According to r2SCAN, monoclinic Mn3Ba3O7 in #9 has a largest altermagnetic splitting of 0.15 eV, a mean altermagnetic splitting of 0.032 eV and a lead of the best altermagnetic order over the best other of 14.4 meV per magnetic atom.